1. hexagonal Sc3TiN2 [P6_3/mmc], at a pressure of 6 GPa: PBEsol+SOC mean density of states in a window of roughly ±0.4 eV centred on E_F 0.719 states/eV per atom
2. trigonal CoNiCl6 [P-31m]: r2SCAN+rVV10 (remark: doubtful: the average over energy may be far from the value at the Fermi level itself, and can even change the other way) mean density of states in a window of roughly ±0.4 eV centred on E_F 0.457 states/eV per atom
3. monoclinic VMo2O8 [C2/m], same cell size and shape as TaMo2O8: GGA-PBEsol mean density of states in a window of roughly ±0.4 eV centred on E_F 0.287 states/eV per atom, DOS spin polarization near E_F 60.64 %, maximum spin magnetic moment on a single atom 0.782 Bohr magnetons
4. TiFe2In [P4/mmm], spins 90° spiral: r²SCAN mean density of states in a window of roughly ±0.4 eV centred on E_F 0.686 states/eV per atom, maximum spin magnetic moment on a single atom 2.536 Bohr magnetons
5. triclinic Rh4Au2Ni5 [P-1]: rVV10 mean density of states in a window of roughly ±0.4 eV centred on E_F 1.582 states/eV per atom, DOS spin polarization near E_F -17.19 %, maximum spin magnetic moment on a single atom 0.495 Bohr magnetons
6. trigonal VHf3S4Te4 [P3m1]: rVV10 mean density of states in a window of roughly ±0.4 eV centred on E_F 0.417 states/eV per atom, DOS spin polarization near E_F 35.42 %, maximum spin magnetic moment on a single atom 1.385 Bohr magnetons
7. orthorhombic Sc4Te3Se [Cmmm]: WC mean density of states in a window of roughly ±0.4 eV centred on E_F 0.647 states/eV per atom
8. TaWS2Se2 [Pm]: r2SCAN+D3(BJ) mean density of states in a window of roughly ±0.4 eV centred on E_F 0.310 states/eV per atom
9. tetragonal MnCu2Zn [P4/mmm], -0.5% equibiaxial strain in (001): r²SCAN mean density of states in a window of roughly ±0.4 eV centred on E_F 0.440 states/eV per atom, maximum spin magnetic moment on a single atom 3.719 Bohr magnetons
10. triclinic Sc2W2BC2 [P1], -0.8% equibiaxial strain in (001): HSE03 mean density of states in a window of roughly ±0.4 eV centred on E_F 0.348 states/eV per atom
11. monoclinic Ru6CuRhAl16 [C2/m]: GGA-PBEsol mean density of states in a window of roughly ±0.4 eV centred on E_F 0.265 states/eV per atom
12. AgAu7CuSn2 [Cm], -2.25% uniaxial strain along [100], other dimensions held: LDA mean density of states in a window of roughly ±0.4 eV centred on E_F 0.309 states/eV per atom